Simulation summary

Au1 Mg3 N1 [Pm-3m], Se_N, 1/8 substitution / HSE06 / DOS within ~0.4 eV of EF: 0.272 states/eV per atom
Au1 Y2 Zn5 [P2_1/m], V_Zn⁰ (5-fold site), 32 atoms/cell / TM / DOS within ~0.4 eV of EF: 0.562 states/eV per atom
Sn7GeSi6C2 [Pm] / GFN1-xTB (tight binding) (remark: doubtful: it includes the strain energy of another functional's geometry) / energy of mixing ΔE_mix (reference states: Ge4Si3C and Sn4Si3C, both in space group R3m): -73.88 meV/atom
aluminum sulfide [R-3c] / PBEsol / C44: 51.86 GPa / Poisson's ratio (Voigt–Reuss–Hill average): 0.269 / polycrystalline longitudinal sound velocity: 7.800 km/s / polycrystalline transverse sound velocity: 4.386 km/s / ΘD (elastic): 564.2 K